1. iron cobalt boride FeCoB2 (#31), (100) facet, 4.5 Å film: PBE mean density of states in a window of roughly ±0.2 eV centred on EF 0.656 states/eV per atom, spin polarization near the Fermi level -29.72 %, maximum atom-resolved spin moment 1.929 Bohr magnetons